Computed values

r²SCAN+SOC predicts that electrons in the conduction band of Cu3POSe3 (space group Cm) (remark: The undoped crystal's own electrons and holes change the coefficient by 10 μV/K or more up to 10¹⁸ per cm³ at 600 K and up to 10¹⁹ at 900 K, and the second set's often at heavier doping and lower temperature too. Those values hang on the gap, and on giving electrons and holes the same relaxation time. r2SCAN usually makes a gap too narrow. HSE06 gives these bands a gap of 1.28 eV) has a Seebeck coefficient at 300 K and a carrier concentration of 1e+18 cm⁻³ of -330 μV/K, a Seebeck coefficient at 300 K and a carrier concentration of 1e+19 cm⁻³ of -152 μV/K, a Seebeck coefficient at 300 K and a carrier concentration of 1e+20 cm⁻³ of -76 μV/K and a Seebeck coefficient at 300 K and a carrier concentration of 1e+21 cm⁻³ of -38 μV/K.

r²SCAN+rVV10 predicts that Hg2OI (space group C2/c) has a per-axis rms displacement of Hg atoms from equilibrium at 298 K of 0.153 Å, a per-axis rms displacement of O atoms from equilibrium at 298 K of 0.134 Å and a per-axis rms displacement of I atoms from equilibrium at 298 K of 0.165 Å.

r²SCAN+U predicts that RuCoF5 (space group C2/c) (remark: has imaginary modes) has a lowest phonon frequency ω_min (imaginary shown as negative) of -40 cm-1, a phonon cutoff frequency of 674 cm-1 and a frequency of the highest longitudinal optical (LO) mode at the Γ point of 674 cm-1.

r²SCAN+rVV10 predicts that C6H6NO8PrS (space group P-1) has a specific heat capacity at constant volume cV (T = 298 K) of 0.688 J/(g K).

r²SCAN+rVV10 gives K2Sc2NpS6 (space group C2/m) a phonon cutoff frequency of 348 cm-1, a frequency of the highest longitudinal optical (LO) mode at the Γ point of 348 cm-1, a mean phonon frequency of 194 cm-1, a TD derived from the average phonon frequency of 373 K, a largest gap in the vibrational density of states (VDOS) of 0 cm-1 and a vibrational energy at 0 K of 36.1 meV/atom.

DFT-r2SCAN gives Li3AlMo2O14As2 (space group P-1) a u_rms(Li) along a at 298 K of 0.135 Å, a √⟨u_b²⟩ of Li at 298 K of 0.136 Å, a r.m.s. amplitude of thermal vibration of Li along the c-axis at T = 298 K of 0.210 Å, a u_rms(Al) along a at 298 K of 0.067 Å, a √⟨u_b²⟩ of Al at 298 K of 0.074 Å and a r.m.s. amplitude of thermal vibration of Al along the c-axis at T = 298 K of 0.070 Å.

r²SCAN and r²SCAN+rVV10 predicts that 6R-lead diiodide has an ε∞ of 5.50, an ionic contribution to the dielectric constant of 10.3, a RI of 2.35, an optical birefringence of 0.310, a normal-incidence reflectance below the band gap of 0.162 and an optical polarizability of 18.3 Å³ per formula unit. Experimentally, PbI2 (P-3m1) has an electronic permittivity of 6.1 (in the basal plane, infrared reflectivity) and a refractive index of 2.7.

r²SCAN+rVV10 and r²SCAN predicts that CaGeTe2 (space group Pm) (remark: signs depend on the cell's orientation) has a piezoelectric constant d31 of 0.3 pC/N, a piezoelectric constant d32 of 3.5 pC/N, a piezoelectric constant d33 of 2.7 pC/N and a piezoelectric constant d35 of -3.9 pC/N.

DFT-r2SCAN predicts that ZrTi7N8 (space group Fm-3m) (remark: without LO-TO splitting) has a highest-frequency Γ mode without LO–TO splitting of 662 cm-1.

DFT-r2SCAN predicts that CsCOF3 (space group P21/c) has a specific heat capacity at constant volume cV (T = 298 K) of 0.491 J/(g K).

DFT-r2SCAN gives α-strontium pyrovanadate (space group P-1) (temp. 300 K) a Λ_median of heat-carrying phonons of 5.5 nm, a thermal-conductivity-weighted median phonon group velocity of 2.0 km/s and a median τph (heat carriers) of 2.3 ps.

r²SCAN+rVV10 predicts that Ba(SCN)Cl·H2O (space group Pnma) has a Δa/a0 in percent at a ΔV/V0 of 1% of 0.18, a percentage b-axis strain at 1% volumetric strain of 0.24 and a percent change in lattice parameter c per 1% change in volume of 0.58.